DFT results

formula; space group; theory; result
AgAlSiSe4; I-4; r²SCAN+rVV10; "stiffness matrix element C11 60.3 GPa; stiffness matrix element C12 24.7 GPa; stiffness matrix element C13 36.6 GPa; stiffness matrix element C33 57.1 GPa; stiffness matrix element C44 29.8 GPa; stiffness matrix element C66 26.5 GPa"
ZnMnSnO4; P4122; r²SCAN+U; "stiffness matrix element C11 234 GPa; stiffness matrix element C12 98.3 GPa; stiffness matrix element C13 129 GPa; stiffness matrix element C33 199 GPa; stiffness matrix element C44 69.3 GPa; stiffness matrix element C66 33.8 GPa"
ZrAlSb2; Amm2; DFT-r2SCAN; "stiffness matrix element C44 35.5 GPa; stiffness matrix element C55 47.8 GPa; stiffness matrix element C66 82.5 GPa"
YFe2Al; Pmma; DFT-r2SCAN; "stiffness matrix element C11 180 GPa; stiffness matrix element C12 63.5 GPa; stiffness matrix element C13 30.6 GPa; stiffness matrix element C22 172 GPa; stiffness matrix element C23 56.9 GPa; stiffness matrix element C33 163 GPa"